With r2SCAN on HSE06 geometries, we obtain for O on N's site next to interstitial H in h-BN (space group P63/mmc) (at the measured lattice, charge +1, spin 1/2, about Cs symmetry, nucleus: B with 1 H at 1.35 Å, 2 N at 1.45 Å and 1 O at 1.55 Å, 1.35 Å from the atom with the most spin) an e²qQ/h for ¹¹B of -2.15 MHz and a N↑ − N↓ in the atom's Voronoi cell of 0.048 electrons.